{"compound": "Au-Ag-Sn compound AuAg2Sn", "space_group": "I-4m2", "method": "DFT-PBEsol", "elastic constant C13 [GPa]": 105.4, "elastic constant C33 [GPa]": 130.4, "elastic constant C44 [GPa]": 34.95, "Drude plasma energy (mean over directions) [eV]": 6.217, "Drude plasma energy (in the basal plane) [eV]": 6.593, "Drude plasma energy (along c) [eV]": 5.389}
{"compound": "PtZr2S3Se3", "space_group": "P3m1", "method": "HSE06+D3(BJ)", "elastic constant C13 [GPa]": 18.11, "elastic constant C33 [GPa]": 55.39, "elastic constant C44 [GPa]": 23.04, "Poisson's ratio (Hill average)": 0.210}
{"compound": "NaYSeTe", "space_group": "R3m", "method": "vdW-DF-C09", "elastic constant C13 [GPa]": 24.84, "elastic constant C33 [GPa]": 58.63, "elastic constant C44 [GPa]": 26.91, "Poisson's ratio (Hill average)": 0.235, "longitudinal speed of sound in a polycrystal [km/s]": 4.010, "transverse speed of sound in a polycrystal [km/s]": 2.361}
{"compound": "Rh-Pt-Al compound RhPtAl2", "space_group": "I4/mmm", "method": "DFT-PBEsol", "elastic constant C13 [GPa]": 177.6, "elastic constant C33 [GPa]": 262.0, "elastic constant C44 [GPa]": 102.9, "Drude plasma energy (mean over directions) [eV]": 6.774, "Drude plasma energy (in the basal plane) [eV]": 5.289, "Drude plasma energy (along c) [eV]": 9.040}
{"compound": "Co-Ni compound Co4Ni5", "space_group": "I4/mmm", "method": "DFT-PBEsol", "elastic constant C13 [GPa]": 188.0, "elastic constant C33 [GPa]": 331.6, "elastic constant C44 [GPa]": 170.5, "largest spin moment on one atom [μB]": 1.674, "Poisson's ratio (Hill average)": 0.282, "longitudinal speed of sound in a polycrystal [km/s]": 6.512}
{"compound": "Ta-Mo compound TaMo3", "space_group": "P4/mmm", "method": "DFT-r2SCAN", "elastic constant C13 [GPa]": 158.1, "elastic constant C33 [GPa]": 451.4, "elastic constant C44 [GPa]": 94.74, "Poisson's ratio (Hill average)": 0.309, "longitudinal speed of sound in a polycrystal [km/s]": 5.822, "transverse speed of sound in a polycrystal [km/s]": 3.059}
{"compound": "Al6TeO12", "space_group": "R-3", "method": "DFT-HSE06", "elastic constant C13 [GPa]": 171.2, "elastic constant C33 [GPa]": 354.9, "elastic constant C44 [GPa]": 157.7, "Poisson's ratio (Hill average)": 0.278, "longitudinal speed of sound in a polycrystal [km/s]": 9.290, "transverse speed of sound in a polycrystal [km/s]": 5.154}
{"compound": "V-Ru-Cu compound VRuCu2", "space_group": "P4/mmm", "method": "SOGGA", "elastic constant C13 [GPa]": 168.6, "elastic constant C33 [GPa]": 305.1, "elastic constant C44 [GPa]": 132.5, "Poisson's ratio (Hill average)": 0.347}
{"compound": "Pb3Bi2S6", "space_group": "R-3m", "method": "DFT (LDA)", "elastic constant C13 [GPa]": 35.99, "elastic constant C33 [GPa]": 67.19, "elastic constant C44 [GPa]": 41.85, "Poisson's ratio (Hill average)": 0.248}
{"compound": "CaInGeH", "space_group": "P3m1", "method": "HISS", "elastic constant C13 [GPa]": 18.72, "elastic constant C33 [GPa]": 55.80, "elastic constant C44 [GPa]": 27.71, "Poisson's ratio (Hill average)": 0.216, "longitudinal speed of sound in a polycrystal [km/s]": 4.411, "transverse speed of sound in a polycrystal [km/s]": 2.653}
{"compound": "Mg2Zn3Se5", "space_group": "I-4m2", "method": "WC", "elastic constant C13 [GPa]": 54.96, "elastic constant C33 [GPa]": 76.76, "elastic constant C44 [GPa]": 24.63, "Poisson's ratio (Hill average)": 0.362, "longitudinal speed of sound in a polycrystal [km/s]": 4.456, "transverse speed of sound in a polycrystal [km/s]": 2.075}
{"compound": "rubidium calcium chloride Rb2CaCl4", "space_group": "I4/mmm", "method": "DFT-PBEsol", "elastic constant C13 [GPa]": 9.77, "elastic constant C33 [GPa]": 39.95, "elastic constant C44 [GPa]": 6.06, "Poisson's ratio (Hill average)": 0.299, "longitudinal speed of sound in a polycrystal [km/s]": 3.567, "transverse speed of sound in a polycrystal [km/s]": 1.909}
{"compound": "Ca4BiS2I", "space_group": "I4/mmm", "method": "DFT-PBEsol", "elastic constant C13 [GPa]": 14.61, "elastic constant C33 [GPa]": 90.53, "elastic constant C44 [GPa]": 19.33, "Poisson's ratio (Hill average)": 0.236, "longitudinal speed of sound in a polycrystal [km/s]": 4.338, "transverse speed of sound in a polycrystal [km/s]": 2.551}
{"compound": "potassium tin phosphide KSnP", "space_group": "R3m", "method": "DFT-PBEsol", "elastic constant C13 [GPa]": 14.53, "elastic constant C33 [GPa]": 49.05, "elastic constant C44 [GPa]": 14.76, "Poisson's ratio (Hill average)": 0.246, "longitudinal speed of sound in a polycrystal [km/s]": 3.945, "transverse speed of sound in a polycrystal [km/s]": 2.289}
{"compound": "LiBrF4", "space_group": "I-4", "method": "DFT-r2SCAN", "elastic constant C13 [GPa]": 12.15, "elastic constant C33 [GPa]": 12.47, "elastic constant C44 [GPa]": 4.76, "Poisson's ratio (Hill average)": 0.336, "longitudinal speed of sound in a polycrystal [km/s]": 2.588, "transverse speed of sound in a polycrystal [km/s]": 1.287}
{"compound": "TiNiP", "space_group": "P-6m2", "method": "DFT-PBEsol", "elastic constant C13 [GPa]": 108.6, "elastic constant C33 [GPa]": 210.6, "elastic constant C44 [GPa]": 95.50, "Drude plasma energy (mean over directions) [eV]": 4.074, "Drude plasma energy (in the basal plane) [eV]": 3.740, "Drude plasma energy (along c) [eV]": 4.669}
{"compound": "Mo-Fe-Ir compound MoFeIr2", "space_group": "I-4m2", "method": "DFT-PBEsol", "elastic constant C13 [GPa]": 239.2, "elastic constant C33 [GPa]": 556.3, "elastic constant C44 [GPa]": 227.9, "Poisson's ratio (Hill average)": 0.269, "longitudinal speed of sound in a polycrystal [km/s]": 5.961, "transverse speed of sound in a polycrystal [km/s]": 3.351}
{"compound": "Ta-In compound Ta3In", "space_group": "P4/mmm", "method": "rev-vdW-DF2", "elastic constant C13 [GPa]": 118.7, "elastic constant C33 [GPa]": 202.3, "elastic constant C44 [GPa]": 99.25, "Poisson's ratio (Hill average)": 0.293, "longitudinal speed of sound in a polycrystal [km/s]": 4.231, "transverse speed of sound in a polycrystal [km/s]": 2.290}
{"compound": "La2Rh4FeNiB2", "space_group": "I4/mmm", "method": "DFT-PBEsol", "elastic constant C13 [GPa]": 108.5, "elastic constant C33 [GPa]": 279.9, "elastic constant C44 [GPa]": 48.26, "largest spin moment on one atom [μB]": 1.577, "Poisson's ratio (Hill average)": 0.334, "longitudinal speed of sound in a polycrystal [km/s]": 5.196}
{"compound": "Ni-Ag-Zn compound Ni2AgZn", "space_group": "P4/mmm", "method": "HSE03", "elastic constant C13 [GPa]": 126.7, "elastic constant C33 [GPa]": 160.0, "elastic constant C44 [GPa]": 92.90, "Poisson's ratio (Hill average)": 0.333, "longitudinal speed of sound in a polycrystal [km/s]": 4.699, "transverse speed of sound in a polycrystal [km/s]": 2.349}
{"compound": "CdPb3Se3Te", "space_group": "R3m", "method": "HISS", "elastic constant C13 [GPa]": 12.67, "elastic constant C33 [GPa]": 22.74, "elastic constant C44 [GPa]": 12.17, "Poisson's ratio (Hill average)": 0.344, "longitudinal speed of sound in a polycrystal [km/s]": 2.328, "transverse speed of sound in a polycrystal [km/s]": 1.135}
{"compound": "CaBeSi2N4", "space_group": "I-4", "method": "DFT-PBEsol", "elastic constant C13 [GPa]": 141.4, "elastic constant C33 [GPa]": 145.6, "elastic constant C44 [GPa]": 93.93, "Poisson's ratio (Hill average)": 0.318, "longitudinal speed of sound in a polycrystal [km/s]": 8.694, "transverse speed of sound in a polycrystal [km/s]": 4.491}
{"compound": "Mg2HgSSe2", "space_group": "P3m1", "method": "N12", "elastic constant C13 [GPa]": 33.47, "elastic constant C33 [GPa]": 82.96, "elastic constant C44 [GPa]": 14.44, "Poisson's ratio (Hill average)": 0.348, "longitudinal speed of sound in a polycrystal [km/s]": 3.919, "transverse speed of sound in a polycrystal [km/s]": 1.892}
{"compound": "Al5As2Sb3", "space_group": "R3m", "method": "DFT-PBEsol", "elastic constant C13 [GPa]": 32.16, "elastic constant C33 [GPa]": 116.5, "elastic constant C44 [GPa]": 28.23, "Poisson's ratio (Hill average)": 0.271, "Vickers hardness (empirical estimate) [GPa]": 4.832, "longitudinal speed of sound in a polycrystal [km/s]": 5.004}